DFT results

Within LDA, orthorhombic Sn2SiGeO8 [Immm, no. 71] (remark: doubtful: it includes the strain energy of another functional's geometry) is found to have a mixing enthalpy with respect to Cmmm SnGeO4 and Cmmm SnSiO4 of 2.762 meV per atom.